{"formula": "O_i near the a-HfO2/a-InGa3Zn2O8 interface", "case": "a-HfO2 side, 3.4 Å from interface 2, nearest neighbors 2 Hf and 1 O (q = +2), 3 Hf (q = -2)", "xc": "DFT-HSE06", "remark": "one site in one model; the glass itself may hold the carrier; includes a wider rearrangement of the stack; not converged with the cell's size; this method missed its lab check", "transition level above valence band of amorphous InGa3Zn2O8 (+2/+1) [eV]": 0.74, "transition level below conduction band of amorphous InGa3Zn2O8 (+2/+1) [eV]": 2.12, "transition level above valence band of amorphous HfO2 (+2/+1) [eV]": 0.65, "transition level below conduction band of amorphous HfO2 (+2/+1) [eV]": 4.90}
{"formula": "N on O's site with added H near the interface of amorphous Al2O3 on amorphous InGa3Zn2O8", "case": "2.5 Å into the amorphous InGa3Zn2O8 from interface 1", "xc": "DFT-HSE06", "remark": "one site in one model; the glass itself may hold the carrier; the passivant doesn't stay bonded at the defect; includes a wider rearrangement of the stack; an unsure charge correction; this method missed its lab check", "transition level above valence band of amorphous InGa3Zn2O8 (+6/0) [eV]": 2.11, "transition level above valence band of amorphous InGa3Zn2O8 (+5/0) [eV]": 2.10}